First-principles data

At the DD-PBE0 on HSE06 geometries level, Cl on O's site next to F on O's site in monoclinic ZrO2 (P21/c) (charge +1, spin 1/2, on the O site with 3 Zr at a mean 2.09 Å and the O site with 3 Zr at a mean 2.09 Å, about C1 symmetry, nucleus: Zr with 5 O at 2.11 to 2.21 Å, 1 F at 2.30 Å and 1 Cl at 2.45 Å, with the most spin) (remark: hardly checked against measurements for such a metal; much of the isotropic part may be the PAW potential's error; the isotropic part is numerically unsure by about 3 MHz; the orbital term is left out, and may be large; the isotropic part lacks core polarization) shows an a_iso(⁹¹Zr) of 94.0 MHz. According to PBEsol on HSE06 geometries, a N–N defect pair (NO–NO) in ordered Hf0.5Zr0.5O2 (Pc, No. 7) (polar orthorhombic phase, Hf and Zr in alternate (001) planes, charge +3, spin 1/2, on the O site with 2 Hf and 1 Zr at a mean 2.11 Å and the O site with 2 Hf and 2 Zr at a mean 2.19 Å, about C1 symmetry, nucleus: Zr with 5 O at 1.97 to 2.20 Å and 2 N at 2.26 to 2.42 Å, 2.42 Å from the atom with the most spin) (remark: the isotropic part is numerically unsure by about 3 MHz; the isotropic part lacks core polarization) has an a_iso(⁹¹Zr) of 15.2 MHz. According to PBEsol on HSE06 geometries, an oxygen divacancy (VO–VO) in ZrSiO4 (I41/amd, No. 141) (charge -3, spin 1/2, about C1 symmetry, nucleus: Zr with 6 O at 2.20 to 2.68 Å and 1 Zr at 3.09 Å, with the most spin) (remark: hardly checked against measurements for such a metal; much of the isotropic part may be the PAW potential's error; the isotropic part is numerically unsure by about 3 MHz; the orbital term is left out, and may be large; the isotropic part lacks core polarization) has an a_iso(⁹¹Zr) of 54.0 MHz.